DFT results

SiGe3 (P3m1) was studied in PET-OMAD-S (machine-learned potential), where its enthalpy of mixing ΔH_mix with respect to pure P63/mmc silicon and P63/mmc germanium equals 9.503 meV/atom.